DFT results

MgCoF4 (I41md); r²SCAN+U; nearest neighbours (Mg–F): 1.99 Å; nearest neighbours (Co–F): 2.01 Å
YCu3S3 (R-3); r2SCAN; nearest neighbours (Cu–S): 2.31 Å; nearest neighbours (Y–S): 2.74 Å
Bi2Pd2O7 (Fd-3m); r2SCAN; nearest neighbours (Pd–O): 2.02 Å; nearest neighbours (Bi–O): 2.25 Å
Ca2V2O7(O2) (C2/c); r2SCAN; nearest neighbours (O–O): 1.21 Å; nearest neighbours (V–O): 1.66 Å; nearest neighbours (Ca–O): 2.32 Å